Relaxed structures from a DFT study of Zn on Hf's site near the interface of amorphous HfO2 on amorphous InGa3Zn2O8

They can include metastable forms and reference structures, such as a clean host or a free molecule. Learned potentials proposed many of the starting structures, and made any amorphous part.

A periodic cell (Ga30Hf39In10O160Zn21), relaxed in r2SCAN:
260
Lattice="11 0 0 0 11 0 0 0 25.96" pbc="T T T"
Ga 0.885 4.827 0.174
O 0.632 1.304 0.366
Ga 1.827 9.321 0.539
O 4.529 5.718 0.721
O 4.299 10.967 0.653
O 0.605 7.965 0.751
O 10.264 5.808 0.936
O 3.478 8.435 0.897
Zn 4.761 1.873 0.973
In 9.727 2.421 1.075
O 7.671 9.938 1.332
Zn 7.266 0.837 1.713
O 1.834 5.471 1.677
O 7.199 5.85 1.682
Zn 7.087 7.946 1.796
In 9.766 9.812 1.832
O 1.017 10.319 1.921
Ga 1.392 1.265 2.117
O 6.209 2.607 2.132
Zn 5.71 4.564 2.052
Ga 4.505 9.755 2.088
O 3.15 1.999 2.172
Ga 0.502 6.745 2.25
O 9.062 7.774 2.326
O 0.581 3.002 2.38
In 3.465 6.749 2.44
O 9.33 0.848 2.469
Ga 8.9 5.575 2.519
O 8.885 3.692 2.55
Zn 2.636 3.815 2.692
O 5.233 8.058 2.857
O 5.76 0.044 2.995
O 1.697 7.831 3.142
O 4.244 4.892 3.366
O 10.588 5.767 3.549
O 3.33 10.14 3.461
Zn 7.534 2.845 3.621
Zn 4.035 0.985 3.704
Ga 1.491 9.638 3.725
Ga 0.172 4.043 3.882
O 10.296 9.63 3.992
O 1.169 0.731 4.056
O 8.162 6.037 4.27
In 10.078 0.785 4.503
In 9.061 7.931 4.489
Ga 6.74 10.636 4.478
O 1.906 4.248 4.559
Ga 5.441 7.866 4.712
O 7.099 8.869 4.689
O 8.01 0.968 4.935
O 3.467 6.894 4.873
O 10.248 2.947 5.036
O 6.598 3.54 5.104
Ga 3.468 5.043 5.153
O 3.675 1.946 5.271
Ga 7.211 5.176 5.544
O 1.614 9.306 5.589
O 5.888 6.42 5.719
O 5.865 0.228 5.988
In 1.889 1.233 6.023
Ga 2.755 8.017 6.128
Zn 5.051 2.886 6.17
O 4.569 8.686 6.344
O 9.729 7.884 6.46
O 10.808 0.315 6.553
Zn 0.011 9.303 6.684
Ga 7.445 1.111 6.769
Ga 10.432 3.387 6.807
O 4.067 4.518 6.836
Ga 4.731 10.374 7.125
O 1.04 2.638 7.334
O 10.527 5.138 7.283
O 7.931 5.177 7.267
O 3.022 0.012 7.405
Zn 5.648 7.221 7.415
O 6.291 2.316 7.585
O 9.069 2.303 7.564
Ga 9.108 6.602 7.629
O 2.025 7.43 7.711
O 8.299 10.746 7.773
Ga 9.918 0.613 8.206
O 7.392 7.636 8.234
Zn 0.913 5.885 8.268
O 5.761 10.392 8.634
In 7.681 3.602 8.683
O 0.386 9.808 8.659
Ga 4.199 4.67 8.767
O 4.528 6.659 8.885
Ga 7.441 9.413 8.855
Ga 2.182 10.349 8.915
Zn 1.727 2.669 9.055
Zn 5.437 1.567 9.197
O 3.741 2.887 9.171
O 10.194 6.876 9.223
Ga 2.835 7.399 9.453
O 5.994 4.632 9.575
O 2.345 5.476 9.599
O 3.442 9.183 9.592
O 1.91 0.784 9.986
O 9.907 0.994 10.029
Ga 10.709 8.68 10.016
O 7.159 2.048 10.101
O 8.941 9.318 10.107
In 6.318 6.649 10.191
O 8.845 4.16 10.439
O 6.433 8.84 10.493
O 1.321 7.828 10.615
Ga 9.54 5.855 10.702
Ga 4.872 9.905 10.654
O 4.792 0.728 10.774
O 1.135 3.161 10.814
Ga 8.317 0.948 11.015
Zn 0.461 0.431 11.17
In 3.264 2.025 11.237
O 8.141 6.865 11.191
Ga 1.817 4.862 11.395
Zn 7.233 3.503 11.562
Ga 7.969 8.816 11.69
O 3.479 4.046 11.753
O 10.936 5.297 11.752
O 5.051 6.714 11.858
O 0.03 9.579 11.869
In 10.275 3.148 12.154
O 7.77 10.685 12.23
O 4.569 9.412 12.39
O 8.355 2.128 12.504
Ga 4.71 5.089 12.524
Ga 1.094 8.036 12.516
O 10.958 1.261 12.845
O 2.062 6.311 12.828
O 2.805 0.934 12.936
O 6.213 4.153 12.96
Zn 5.703 8.066 13.191
O 7.605 8.234 13.384
O 1.119 3.627 13.487
O 10.568 7.387 13.453
Zn 10.287 10.399 13.479
Zn 3.488 10.23 13.636
O 9.525 4.364 13.838
Hf 0.214 5.488 13.951
O 2.109 8.65 14.032
Hf 7.441 0.876 14.119
Hf 1.558 1.827 14.2
O 4.283 5.295 14.365
Zn 8.896 7.398 14.558
O 5.763 2.058 14.698
Hf 3.168 6.968 14.703
O 8.902 10.7 14.801
Hf 5.719 4.07 15.044
O 4.904 8.005 14.959
O 0.514 10.824 15.005
O 8.491 2.176 15.333
O 6.104 10.651 15.276
O 1.677 5.711 15.377
O 3.084 2.5 15.485
O 3.269 10.664 15.513
O 7.165 5.258 15.629
Zn 8.951 4.223 15.674
O 10.059 6 15.7
O 0.539 2.078 15.946
Hf 9.909 0.946 16.144
Hf 4.632 1.043 16.108
O 7.951 7.958 16.139
Hf 1.561 9.527 16.146
Hf 6.158 8.909 16.417
O 2.695 7.736 16.591
O 10.988 8.152 16.67
O 5.364 3.88 17.003
O 0.137 4.132 17.07
Hf 0.719 6.252 17.087
Hf 1.924 3.041 17.185
O 5.467 7.214 17.531
O 10.122 10.429 17.524
O 5.975 1.207 17.625
O 8.511 4.327 17.557
Hf 6.861 5.682 17.741
Hf 9.142 8.546 17.72
O 9.487 1.833 17.942
O 3.525 1.856 17.905
O 4.935 9.735 17.933
O 7.486 9.723 17.91
O 2.125 10.159 17.89
O 2.274 4.904 18.048
Hf 3.686 8.113 18.429
O 8.236 6.892 18.645
O 1.069 1.894 18.665
Hf 5.305 2.854 18.798
Hf 10.111 3.642 18.767
O 10.771 5.802 18.866
O 1.652 7.547 18.971
Hf 6.403 10.945 19.231
Hf 10.049 0.429 19.302
Hf 2.665 0.535 19.337
O 6.016 4.812 19.34
O 10.137 8.457 19.53
O 3.85 6.54 19.718
O 6.936 2.106 19.807
Hf 1.785 5.658 19.923
O 4.64 0.93 20.014
O 8.757 4.533 20.023
O 3.239 9.443 20.094
O 0.771 10.812 20.191
O 8.347 10.807 20.153
O 0.676 3.974 20.331
O 4.187 3.435 20.415
Hf 9.47 6.483 20.364
O 9.814 2.125 20.503
Hf 0.969 8.791 20.517
O 6.147 9.709 20.944
Hf 4.765 5.304 21.127
O 2.374 1.628 21.162
Hf 7.725 3.211 21.278
O 0.405 6.812 21.256
O 8.107 7.655 21.325
Hf 0.565 2.339 21.508
O 2.667 5.572 21.739
Hf 8.107 9.6 21.824
O 6.66 4.854 21.91
Hf 4.371 9.021 21.854
O 10.274 9.487 21.922
Hf 4.243 1.995 21.985
O 5.33 7.149 22.024
O 2.292 8.424 22.15
O 9.146 5.518 22.297
O 6.272 2.119 22.481
O 4.226 10.937 22.51
O 4.271 3.953 22.881
Hf 7.24 6.612 22.883
O 8.72 2.77 22.995
O 0.49 3.473 23.131
Hf 1.643 6.74 23.063
O 0.431 0.925 23.215
O 7.256 8.639 23.51
O 8.672 10.736 23.504
Hf 10.666 10.148 23.737
Hf 9.645 4.379 23.899
O 0.303 8.182 23.935
O 3.186 1.695 24.024
O 4.306 8.898 24.005
Hf 7.12 2.159 24.398
O 5.829 5.922 24.45
O 3.127 6.339 24.387
O 0.333 5.772 24.503
Hf 3.93 10.839 24.545
Hf 1.278 2.157 24.648
O 8.576 6.392 24.593
O 6.074 0.271 24.666
Hf 4.155 4.447 24.761
O 1.93 10.261 24.94
O 8.046 3.861 25.117
Hf 7.497 9.927 25.156
Hf 4.662 7.423 25.337
O 5.429 2.97 25.388
Hf 10.199 7.339 25.379
O 10.689 3.473 25.521
O 2.345 3.802 25.462
O 9.602 9.373 25.526
Zn 7.226 5.454 25.786
O 8.208 1.22 25.888
O 6.334 8.324 25.953

A periodic cell (Ga30Hf39In10O160Zn21, charge -1, net moment 1 μB), relaxed in r2SCAN:
260
Lattice="11 0 0 0 11 0 0 0 25.96" pbc="T T T"
O 6.316 8.344 0.002
Ga 0.888 4.835 0.17
O 0.636 1.316 0.365
Ga 1.824 9.335 0.54
O 4.529 5.73 0.734
O 4.294 10.974 0.657
O 0.565 8.014 0.788
O 10.273 5.821 0.943
O 3.468 8.44 0.901
Zn 4.766 1.878 0.967
In 9.736 2.425 1.075
O 7.681 9.946 1.33
Zn 7.275 0.842 1.706
O 1.836 5.484 1.673
O 7.193 5.849 1.694
Zn 7.083 7.951 1.79
In 9.776 9.807 1.823
O 1.034 10.339 1.928
Ga 1.4 1.274 2.116
O 6.213 2.611 2.133
Zn 5.705 4.566 2.052
Ga 4.504 9.76 2.086
O 3.157 2.008 2.172
Ga 0.508 6.753 2.254
O 9.044 7.773 2.334
O 0.589 3.011 2.383
In 3.471 6.753 2.442
O 9.342 0.85 2.468
Ga 8.902 5.589 2.519
O 8.898 3.703 2.551
Zn 2.631 3.823 2.691
O 5.233 8.065 2.86
O 5.764 0.049 2.987
O 1.707 7.836 3.147
O 4.24 4.89 3.369
O 3.34 10.146 3.47
Zn 7.542 2.856 3.616
O 10.592 5.779 3.554
Zn 4.043 0.993 3.703
Ga 1.5 9.645 3.726
Ga 0.164 4.05 3.882
O 10.301 9.63 3.983
O 1.174 0.739 4.061
O 8.17 6.036 4.278
In 10.082 0.784 4.501
In 9.06 7.935 4.491
Ga 6.743 10.64 4.47
O 1.899 4.253 4.559
Ga 5.441 7.872 4.714
O 7.099 8.874 4.691
O 8.014 0.967 4.933
O 3.468 6.892 4.875
O 10.243 2.95 5.035
O 6.598 3.545 5.096
Ga 3.464 5.041 5.153
O 3.675 1.957 5.267
Ga 7.212 5.178 5.547
O 1.613 9.306 5.588
O 5.891 6.425 5.717
O 5.859 0.233 5.973
In 1.892 1.241 6.024
Ga 2.753 8.015 6.127
Zn 5.055 2.889 6.17
O 4.567 8.687 6.339
O 9.731 7.887 6.458
O 10.81 0.316 6.552
Zn 0.014 9.303 6.689
Ga 7.444 1.104 6.768
Ga 10.429 3.39 6.807
O 4.067 4.52 6.831
Ga 4.731 10.376 7.119
O 1.04 2.644 7.33
O 10.527 5.142 7.276
O 7.932 5.175 7.268
O 3.019 0.012 7.4
Zn 5.645 7.22 7.415
O 6.294 2.314 7.577
O 9.07 2.303 7.563
Ga 9.103 6.607 7.63
O 2.02 7.432 7.708
O 8.304 10.74 7.763
Ga 9.917 0.611 8.205
O 7.391 7.638 8.223
Zn 0.904 5.888 8.276
O 5.77 10.398 8.615
In 7.675 3.598 8.686
O 0.383 9.807 8.657
Ga 4.188 4.666 8.766
O 4.52 6.66 8.877
Ga 7.434 9.413 8.853
Ga 2.181 10.347 8.913
Zn 1.724 2.668 9.053
Zn 5.436 1.557 9.193
O 3.735 2.881 9.158
O 10.192 6.878 9.219
Ga 2.832 7.398 9.452
O 5.984 4.632 9.555
O 2.343 5.471 9.592
O 3.446 9.182 9.579
O 1.903 0.78 9.982
O 9.902 0.987 10.027
Ga 10.703 8.685 10.022
O 7.156 2.046 10.097
O 8.93 9.315 10.105
In 6.309 6.642 10.19
O 8.837 4.16 10.434
O 6.417 8.836 10.483
O 1.323 7.832 10.607
Ga 9.536 5.852 10.701
Ga 4.857 9.896 10.677
O 4.781 0.717 10.764
O 1.126 3.154 10.808
Ga 8.309 0.94 11.013
Zn 0.458 0.434 11.176
In 3.262 2.015 11.236
O 8.134 6.863 11.175
Ga 1.812 4.854 11.397
Zn 7.241 3.495 11.575
O 3.477 4.04 11.731
O 10.943 5.303 11.729
Ga 7.95 8.811 11.691
O 5.042 6.703 11.847
O 0.029 9.576 11.858
In 10.274 3.143 12.156
O 7.744 10.677 12.218
O 4.537 9.39 12.396
O 8.354 2.113 12.499
Ga 4.699 5.083 12.519
Ga 1.091 8.026 12.515
O 10.956 1.256 12.85
O 2.062 6.31 12.818
O 2.802 0.93 12.936
O 6.191 4.132 12.953
Zn 5.688 8.054 13.196
O 10.562 7.388 13.444
O 7.589 8.223 13.378
O 1.126 3.63 13.472
Zn 10.289 10.378 13.483
Zn 3.475 10.221 13.651
O 9.518 4.366 13.793
Hf 0.202 5.488 13.94
O 2.095 8.642 14.038
Hf 7.431 0.863 14.122
Hf 1.56 1.834 14.203
O 4.259 5.289 14.351
Zn 8.861 7.362 14.548
O 5.752 2.047 14.702
Hf 3.159 6.967 14.707
O 8.893 10.679 14.793
Hf 5.689 4.065 15.046
O 4.898 7.995 14.966
O 0.507 10.802 15.002
O 8.481 2.157 15.315
O 6.095 10.641 15.279
O 1.667 5.708 15.37
O 3.08 2.504 15.491
O 3.251 10.66 15.525
Zn 8.911 4.205 15.637
O 7.12 5.265 15.597
O 10.049 5.971 15.68
O 0.536 2.071 15.933
Hf 9.908 0.936 16.127
Hf 4.623 1.033 16.111
O 7.944 7.932 16.155
Hf 1.535 9.509 16.162
Hf 6.163 8.897 16.422
O 2.696 7.734 16.594
O 10.981 8.118 16.677
O 5.35 3.885 17.006
O 0.133 4.138 17.095
Hf 0.709 6.208 17.093
Hf 1.901 3.03 17.196
O 8.488 4.324 17.54
O 5.464 7.221 17.537
O 10.143 10.418 17.509
O 5.974 1.213 17.622
Hf 6.875 5.674 17.719
Hf 9.148 8.532 17.722
O 9.485 1.825 17.926
O 3.521 1.851 17.909
O 4.94 9.743 17.937
O 7.496 9.729 17.904
O 2.128 10.131 17.905
O 2.287 4.898 18.053
Hf 3.69 8.115 18.424
O 1.067 1.848 18.662
Hf 10.054 3.664 18.748
O 8.242 6.884 18.654
Hf 5.302 2.859 18.793
O 10.764 5.81 18.891
O 1.662 7.543 18.985
Hf 6.412 10.95 19.22
Hf 10.067 0.43 19.283
Hf 2.671 0.522 19.337
O 6.034 4.809 19.339
O 10.14 8.464 19.537
O 3.865 6.548 19.72
O 6.938 2.109 19.8
Hf 1.792 5.649 19.921
O 4.645 0.939 20.017
O 8.788 4.538 20.092
O 3.252 9.446 20.1
O 8.358 10.811 20.145
O 0.774 10.805 20.205
O 0.698 3.962 20.319
O 4.19 3.446 20.415
Hf 9.467 6.483 20.387
O 9.815 2.118 20.489
Hf 0.97 8.784 20.51
O 6.148 9.722 20.939
Hf 4.78 5.318 21.117
O 2.376 1.623 21.162
Hf 7.722 3.221 21.264
O 0.408 6.812 21.269
O 8.086 7.669 21.319
Hf 0.565 2.344 21.486
O 2.677 5.582 21.741
Hf 4.377 9.025 21.85
Hf 8.106 9.611 21.813
O 6.67 4.869 21.921
O 10.264 9.481 21.933
Hf 4.245 1.998 21.973
O 5.331 7.158 22.032
O 2.296 8.432 22.153
O 9.149 5.601 22.371
O 6.268 2.122 22.487
O 4.233 10.943 22.514
O 4.273 3.954 22.879
Hf 7.252 6.629 22.899
O 8.724 2.784 22.98
O 0.483 3.476 23.123
Hf 1.645 6.75 23.056
O 0.429 0.93 23.217
O 7.244 8.661 23.508
O 8.664 10.754 23.502
Hf 10.66 10.156 23.733
Hf 9.653 4.385 23.885
O 3.184 1.702 24.026
O 0.318 8.196 23.95
O 4.301 8.905 24.01
Hf 7.125 2.172 24.389
O 3.122 6.342 24.396
O 0.334 5.783 24.507
O 5.819 5.928 24.458
Hf 3.932 10.848 24.543
Hf 1.276 2.164 24.639
O 6.076 0.286 24.68
O 8.541 6.46 24.656
Hf 4.156 4.454 24.751
O 1.934 10.274 24.945
O 8.042 3.886 25.093
Hf 7.497 9.933 25.15
Hf 4.654 7.429 25.336
O 5.433 2.982 25.391
Hf 10.201 7.346 25.379
O 10.69 3.485 25.523
O 2.345 3.808 25.46
O 9.599 9.389 25.52
Zn 7.22 5.463 25.796
O 8.214 1.246 25.891

A periodic cell (Ga30Hf39In10O160Zn21, net moment 2 μB), relaxed in r2SCAN:
260
Lattice="11 0 0 0 11 0 0 0 25.96" pbc="T T T"
O 6.339 8.32 0
Ga 0.865 4.829 0.204
O 0.632 1.309 0.368
Ga 1.826 9.315 0.552
O 4.533 5.706 0.711
O 4.295 10.969 0.663
O 0.597 7.969 0.778
O 3.48 8.431 0.903
Zn 4.766 1.873 0.991
O 10.258 5.804 0.962
In 9.728 2.422 1.087
O 7.665 9.949 1.335
Zn 7.266 0.843 1.715
O 1.834 5.481 1.692
O 7.191 5.847 1.695
Zn 7.085 7.949 1.806
In 9.765 9.819 1.836
O 1.023 10.327 1.925
Ga 1.394 1.269 2.122
O 6.217 2.602 2.142
Zn 5.724 4.557 2.087
Ga 4.506 9.756 2.097
O 3.152 2.003 2.177
Ga 0.506 6.752 2.275
O 9.056 7.78 2.319
O 0.584 3.013 2.378
In 3.467 6.753 2.449
O 9.332 0.851 2.476
Ga 8.896 5.575 2.527
O 8.886 3.694 2.56
Zn 2.637 3.818 2.702
O 5.233 8.059 2.861
O 5.756 0.045 2.995
O 1.703 7.84 3.155
O 4.242 4.899 3.369
O 3.332 10.142 3.468
Zn 7.551 2.828 3.639
O 10.585 5.776 3.566
Zn 4.035 0.985 3.712
Ga 1.491 9.646 3.732
Ga 0.17 4.048 3.886
O 10.298 9.633 3.988
O 1.169 0.737 4.057
O 8.157 6.048 4.268
In 10.079 0.787 4.51
In 9.063 7.937 4.487
Ga 6.741 10.639 4.475
O 1.904 4.255 4.56
Ga 5.441 7.874 4.718
O 7.101 8.874 4.683
O 8.006 0.978 4.931
O 3.462 6.898 4.878
O 10.241 2.951 5.033
O 6.58 3.558 5.083
Ga 3.463 5.051 5.161
O 3.668 1.95 5.272
Ga 7.205 5.184 5.538
O 1.616 9.317 5.595
O 5.884 6.427 5.721
O 5.861 0.229 5.979
In 1.89 1.225 6.03
Ga 2.754 8.023 6.134
Zn 5.045 2.895 6.163
O 4.569 8.688 6.344
O 9.73 7.892 6.455
O 10.809 0.314 6.55
Zn 0.018 9.301 6.698
Ga 7.439 1.106 6.771
Ga 10.434 3.394 6.805
O 4.062 4.524 6.838
Ga 4.734 10.375 7.125
O 1.04 2.639 7.324
O 10.526 5.145 7.278
O 7.929 5.185 7.257
O 3.025 0.01 7.413
Zn 5.646 7.22 7.42
O 6.287 2.324 7.565
O 9.069 2.306 7.552
Ga 9.103 6.612 7.623
O 2.022 7.444 7.718
O 8.302 10.743 7.766
Ga 9.916 0.62 8.198
O 7.39 7.64 8.234
Zn 0.907 5.892 8.274
O 5.769 10.403 8.624
In 7.676 3.607 8.662
O 0.393 9.815 8.663
Ga 4.184 4.671 8.772
O 4.521 6.659 8.885
Ga 7.438 9.417 8.859
Ga 2.19 10.352 8.929
Zn 1.719 2.672 9.05
Zn 5.429 1.554 9.176
O 3.731 2.888 9.166
O 10.187 6.892 9.211
Ga 2.83 7.403 9.466
O 5.989 4.631 9.577
O 2.335 5.484 9.602
O 3.448 9.187 9.613
O 1.91 0.795 9.987
O 9.908 0.991 10.017
Ga 10.71 8.691 10.018
O 7.166 2.031 10.052
O 8.941 9.314 10.115
In 6.299 6.654 10.2
O 8.839 4.174 10.419
O 6.422 8.846 10.495
O 1.317 7.849 10.622
Ga 9.523 5.876 10.684
Ga 4.867 9.91 10.693
O 4.796 0.734 10.773
O 1.056 3.177 10.773
Ga 8.317 0.945 10.996
Zn 0.46 0.45 11.173
In 3.271 2.017 11.237
O 8.121 6.87 11.198
Ga 1.77 4.843 11.396
Zn 7.169 3.471 11.499
O 3.444 4.047 11.722
O 10.933 5.374 11.728
Ga 7.957 8.807 11.695
O 5.006 6.757 11.85
O 0.046 9.598 11.895
In 10.208 3.188 12.087
O 7.762 10.676 12.202
O 4.582 9.459 12.437
O 8.306 2.135 12.468
Ga 4.652 5.125 12.485
Ga 1.099 8.055 12.531
O 10.865 1.284 12.819
O 2.063 6.344 12.839
O 2.695 0.929 12.907
O 6.168 4.186 12.871
Zn 5.687 8.083 13.219
O 1.126 3.691 13.392
O 7.591 8.259 13.403
O 10.568 7.424 13.503
Zn 10.319 10.402 13.509
Zn 3.487 10.296 13.661
O 9.521 4.389 13.766
Hf 0.202 5.508 13.938
Hf 7.421 0.807 14.062
Hf 1.434 1.873 14.136
O 2.114 8.676 14.06
O 4.238 5.256 14.339
O 5.693 1.961 14.446
Zn 8.885 7.459 14.574
Hf 3.169 6.961 14.695
O 8.927 10.669 14.8
Hf 5.681 3.976 14.916
O 4.908 7.977 14.994
O 0.557 10.938 15.061
O 8.377 2.143 15.298
O 6.145 10.646 15.311
O 1.659 5.748 15.385
O 2.928 2.33 15.461
Zn 8.894 4.183 15.559
O 7.053 5.146 15.633
O 3.359 10.624 15.574
O 10.08 5.984 15.728
O 0.336 2.308 15.843
Hf 9.848 1.001 16.133
Hf 4.7 1.125 16.076
Hf 1.633 9.582 16.126
O 7.912 7.817 16.233
Hf 6.146 8.918 16.46
O 2.687 7.705 16.619
O 10.99 8.194 16.631
O 5.084 3.305 16.682
Hf 0.785 6.371 17.11
Hf 1.911 2.884 17.156
O 0.362 4.236 17.224
O 8.702 4.417 17.458
O 10.11 10.472 17.508
O 6.002 1.11 17.64
Hf 7.068 5.827 17.611
O 5.472 7.198 17.552
Hf 9.184 8.587 17.733
O 3.494 1.774 17.947
O 9.459 1.876 17.948
O 7.507 9.721 17.901
O 2.126 10.095 17.933
O 4.958 9.663 18.024
O 2.265 4.817 18.057
Hf 3.721 8.047 18.445
O 1.012 1.739 18.577
Hf 5.343 2.806 18.707
O 8.322 6.95 18.706
Hf 10.078 3.672 18.805
O 6.151 4.663 18.874
O 10.798 5.839 18.901
O 1.68 7.514 18.982
Hf 10.111 0.449 19.277
Hf 6.443 10.923 19.267
Hf 2.701 0.469 19.36
O 10.195 8.514 19.525
O 3.83 6.389 19.702
O 6.958 2.069 19.804
O 4.662 0.904 20.04
Hf 1.759 5.638 19.966
O 8.795 4.543 20.08
O 3.257 9.391 20.125
O 8.401 10.793 20.152
O 0.709 3.926 20.305
O 0.804 10.825 20.261
O 4.356 3.465 20.407
Hf 9.489 6.489 20.406
O 9.831 2.128 20.5
Hf 0.991 8.799 20.534
O 6.175 9.729 20.997
O 2.401 1.696 21.116
Hf 7.711 3.211 21.257
Hf 4.67 5.307 21.264
O 0.417 6.816 21.282
O 8.111 7.679 21.322
Hf 0.568 2.315 21.529
O 6.64 4.894 21.8
O 2.622 5.556 21.794
Hf 8.145 9.617 21.835
Hf 4.386 9.044 21.885
Hf 4.267 1.996 21.963
O 5.307 7.17 22.026
O 10.304 9.471 21.959
O 2.295 8.433 22.192
O 9.127 5.587 22.363
O 6.271 2.141 22.494
O 4.213 10.962 22.525
O 4.247 3.958 22.907
Hf 7.257 6.629 22.885
O 8.713 2.793 22.981
O 0.478 3.48 23.131
Hf 1.622 6.768 23.115
O 0.453 0.926 23.222
O 7.272 8.643 23.517
O 8.691 10.746 23.522
Hf 10.687 10.15 23.767
Hf 9.636 4.391 23.903
O 3.177 1.709 24.046
O 0.297 8.183 23.981
O 4.317 8.918 24.025
Hf 7.124 2.167 24.403
O 5.821 5.922 24.428
O 3.123 6.349 24.403
O 0.316 5.778 24.532
O 8.544 6.427 24.645
Hf 3.922 10.86 24.564
O 6.077 0.277 24.673
Hf 1.273 2.176 24.658
Hf 4.147 4.447 24.811
O 1.926 10.252 24.949
O 8.028 3.88 25.105
Hf 7.5 9.931 25.162
Hf 4.668 7.429 25.339
O 5.426 2.97 25.4
Hf 10.177 7.339 25.418
O 10.676 3.479 25.53
O 2.333 3.814 25.488
O 9.605 9.386 25.549
Zn 7.203 5.465 25.796
O 8.213 1.236 25.893
